Simulation summary

1. low-density amorphous InGaZnO4 (5.53 g/cm³), O atom (neighbours Zn at 1.88 Å (which has 3 O), Ga at 1.89 Å (4 O), Zn at 2.07 Å (4 O), Zn at 2.09 Å (4 O); 2.21 Å from the defect) at an O vacancy (charge +2; the missing O was bonded to 2 Ga and 3 Zn; nearest metals Zn at 2.1 Å, Ga at 2.2 Å, Zn at 2.4 Å, Zn at 2.4 Å and Ga at 2.8 Å): LAK with a full core hole on r²SCAN geometries (remark: such values missed their lab check; a learned potential made the glass; includes a lasting rearrangement of the glass) defect-induced shift of the same atom's O K-edge onset 0.10 eV, E_centroid(with defect) − E_centroid(without defect) for the same atom's O K-edge absorption -0.28 eV